Task: estimate the HSE06 hybrid DFT result for rock-salt GaN in Fm-3m.
Answer: calculated largest energy gap near the Fermi level 1.940 eV and calculated HOMO-LUMO energy gap ΔE_HL 1.940 eV
In experiments on GaN (2H, P63mc), the band gap is 3.39 eV (direct).

Task: estimate the HSE06 hybrid DFT result for the (100) facet of Pd2Mo in Cmcm (4.1 Å thick film) (remark: doubtful: it includes the strain energy of another functional's geometry).
Answer: specific surface energy 2.31 J/m^2

Task: estimate the MACE-MPA-0 (machine-learned potential) result for the (001) facet of MoV2Nb8 in C2/m (10.6 Å thick film).
Answer: specific surface energy 2.35 J/m^2

Task: estimate the DFT (PBEsol) result for the (100) facet of ZnScMg2 in I4/mmm (6.8 Å thick film).
Answer: E_vac − E_F 3.72 eV

Task: estimate the r2SCAN meta-GGA result for the (100) surface of VCr7 in I4/mmm (8.0 Å film).
Answer: density of states within about 0.2 eV of the Fermi energy 0.870 states/eV per atom

Task: estimate the r2SCAN meta-GGA result for the (11-20) facet of NiRu3Mo2 in P-6m2 (8.2 Å thick film).
Answer: density of states within about 0.2 eV of the Fermi energy 0.918 states/eV per atom, spin polarization near the Fermi level -14.82 % and largest on-site spin moment 0.761 μB

Q: What does MS-PBEl give for the (10-10) facet of CaSb in P6_3/mmc (8.2 Å thick film)?
A: The E_vac − E_F is 2.84 eV.

Q: What does r2SCAN meta-GGA give for the (001) facet of β-SnLi (17.1 Å thick film)?
A: The specific surface energy is 0.69 J/m^2.